First-principles data

At the vdW-DF-cx level, Mo4TeS7 (R3m) (remark: doubtful: it includes the strain energy of another functional's geometry) shows a mixing energy relative to MoS2 and MoTe2 in the R3m structure of 12.24 meV/atom.